Calculated properties

With r2SCAN+rVV10, we obtain for Nd-doped tetragonal (P42/nmc) ZrO2 with Nd on 6.25% of cation sites and compensating vacancies on 1.56% of O sites (clamped to the polar phase's (111) plane at 0% biaxial strain, in its own lowest orientation, one quasi-random Zr30Nd2O63 cell) (remark: the tetragonal cell is distorted, and is tetragonal only on average) an average effective coordination number of Nd of 7.9, a mean bond length around Nd of 2.398 angstrom, an average effective coordination number of Zr of 6.6, a mean bond length around Zr of 2.150 angstrom, an average effective coordination number of O of 3.4 and a mean bond length around O of 2.161 angstrom. With r2SCAN+rVV10, we obtain for a rutile cell of 8 TiO2 formula units with 1 Ti replaced with Nd and 1 H inserted interstitially (lowest arrangement found, stress-free, space group P1) (remark: not checked against measurements; the rutile cell is partly reconstructed) an effective CN of Nd atoms of 6.1, a maximum atomic displacement of Nd relative to its ideal position of 0.34 angstrom, a maximum atomic displacement of O relative to its ideal position of 0.49 angstrom, a mean bond distance around H of 0.976 angstrom, a minimum first-shell bond length R_min of H of 0.976 angstrom and an effective CN of H atoms of 1.